Simulation summary

Compound  Theory  Common logarithm of the number of holes per cubic centimeter  Solid solubility as log10(atoms/cm³)  Chemical-potential supersaturation [eV]
aluminum-doped 4H-SiC with a doping concentration of 10^17.5 cm⁻³, grown at 1450 °C and anion share 1  HSE06 defect energies in mass action  16.71  19.17  -1.10